With DFT (r2SCAN), we obtain for Ta3Be2 (space group P4/mbm) an absorption cross section per unit volume of a small sphere in water from 400 to 700 nm of 17 μm²/μm³ and an absorption cross section per unit volume of a small sphere in water from 700 to 1350 nm of 6.1 μm²/μm³.

Calculations on Y6Cu5Ga (space group Cmmm) with DFT (r2SCAN) yield a width of the hyperbolic region of 0.00 eV and a ⟨ε2^inter⟩ (800–2500 nm) of 34.

With r²SCAN+U shifted to the HSE06 gap, we obtain for eldfellite (sodium iron(III) sulfate) a direct-transition absorption onset at α = 1 × 10⁴ cm⁻¹ of 3.64 eV, a calculated optical absorption onset relative to Eg of 0.14 eV, a direct-transition absorption onset at α = 10 × 10⁴ cm⁻¹ of 3.87 eV, an optical absorption coefficient for vertical transitions at a wavelength of 589 nm of 0.00 per μm and a maximum theoretical PV efficiency for a 0.5-micrometer-thick absorber (direct absorption only) of 0.8 %.

Calculations on EuB12H12 (space group P31c) with DFT (r2SCAN) yield a net magnetization of 0.34 T.

With DFT (r2SCAN), we obtain for ZrTa2Nb2 (space group R-3m) a calculated electronic band gap of 0.00 eV.

With DFT (r2SCAN), we obtain for Y3Au2Al3 (space group P-62m) an Im ε_inter at ħω = 3 eV of 9.8 and an Im ε_inter at ħω = 5 eV of 5.8.

With r²SCAN+rVV10, we obtain for Rb2Hg2Te2Se (space group C2/m) a ΔEf of -0.70 eV per atom.

Calculations on Hf4C2S (space group R-3m) with DFT (r2SCAN) yield a net μ_spin (SOC) of 0.26 μB per formula unit.